DFT results

We ran PET-MAD-S 1.6 (machine-learned potential) on TiSiC2 (P63mc) (remark: without LO-TO splitting) and found that its ω_max(Γ) is 841 cm-1.
We ran BLYP on Ga4SbAs3 (P-43m) and found that its atomic volume is 27.0 Å3/atom.